{"compound": "Sr2MgGe2O7", "space_group": "P-42_1m", "method": "DFT-r2SCAN", "density [g/cm³]": 4.27, "energy above competing phases [meV/atom]": -10, "cohesive energy [eV/atom]": 5.36}